hexagonal CoO by r²SCAN+U => net magnetic moment μ 0.00 μB per atom
ZrGeP [P4/nmm] by DFT (r2SCAN) => net magnetic moment μ 0.00 μB per atom
MgHfIr₂Sb₂ [P4̄m2] by DFT (r2SCAN) => net magnetic moment μ 0.00 μB per atom
SnBr2F2 [I4/mmm] by rev-vdW-DF2 => net magnetic moment μ 0.00 μB per atom
HoNi₄As₂ [P4₂/mnm] by DFT (r2SCAN) (remark: 4f moments left out) => net magnetic moment μ 0.00 μB per atom
BaPa₂Ir₃ [Cmcm] by DFT (r2SCAN) => net magnetic moment μ 0.00 μB per atom
ThSi [Pnma] by DFT-PBE => net magnetic moment μ 0.00 μB per atom
CsZr₂Te₃ [P6̄m2] by DFT (r2SCAN) (remark: the magnetic order is undecided) => net magnetic moment μ 0.19 μB per atom
Cs2CuNbTe4 [C2] by r²SCAN+rVV10 => net magnetic moment μ 0.00 μB per atom
Pt₂HfAl [P6₃/mmc] by r²SCAN+rVV10 => net magnetic moment μ 0.00 μB per atom
LaAlSi [P4/nmm] by DFT (r2SCAN) (remark: the magnetic order is undecided) => net magnetic moment μ 0.04 μB per atom
KAs₄O₆I [P6/mmm] by r²SCAN+rVV10 => net magnetic moment μ 0.00 μB per atom